Computed values

Formula	System	Theory	Remark	net growth per cycle (GPC) of Cu at 200 °C [atoms/nm²]
thermal ALD of Cu on Cu(111) from Cu(hfac)2, then AlH3(N(CH3)3)	doses: 10 Pa for 2 s then 100 Pa for 10 s, with 5 s purges, hfac: hexafluoroacetylacetonate	a mean-field microkinetic model on r²SCAN+rVV10//rev-vdW-DF2 (worse than guessing on published processes)	this model missed its lab check; the precursor already loosens a ligand as it lands; the model has no sink for the precursor's carbon, so any that stays limits growth; the cycles deposit an excess of the co-reactant's metal, off the film's composition, with solid C favoured; the co-reactant alone keeps depositing its own metal	3.4